DFT results

Calculations on the Cu_In defect in In3AlAs4 (P-43m, No. 215) (ordered alloy) with DD-RSH-CAM yield a closest copper–arsenic distance, charge state -1 of 2.48 Å, a Cu dopant offset from the lattice site at q = -1 of 0.01 Å, a closest copper–arsenic distance, charge state -2 of 2.41 Å and a Cu dopant offset from the lattice site at q = -2 of 0.01 Å.
Calculations on the Cu_i defect in As2Se3 (C2/m, No. 12) with HSE yield a closest copper–arsenic distance, charge state +1 of 2.36 Å and a closest copper–arsenic distance, charge state -1 of 2.40 Å.